r2SCAN + spin-orbit coupling predicts that potassium hafnium fluoride [C2/c, No. 15] has a r2SCAN gap with SOC of 7.17 eV.
DFT-r2SCAN gives La2Pd9Al16 [Immm, No. 71] a closest Pd–Al contact distance of 2.49 angstrom and a closest La–Pd contact distance of 3.31 angstrom.
DFT-r2SCAN gives CuSnF6 [P-1, No. 2] a copper electric field gradient (V_zz) of -26.4 ×10²¹ V/m², an EFG asymmetry (Cu) of 0.02, a magnitude of the Cu quadrupole coupling constant of 140 MHz, a highest NQR transition frequency for Cu of 70.1 MHz, a tin electric field gradient (V_zz) of -9.97 ×10²¹ V/m² and an EFG asymmetry (Sn) of 0.08.
DFT-r2SCAN gives Dy3NS3 [Pnma, No. 62] a stiffness coefficient c11 of 126 GPa, a stiffness coefficient c12 of 44.9 GPa, a stiffness coefficient c13 of 48.3 GPa, a stiffness coefficient c22 of 166 GPa, a stiffness coefficient c23 of 56.9 GPa and a stiffness coefficient c33 of 97.9 GPa.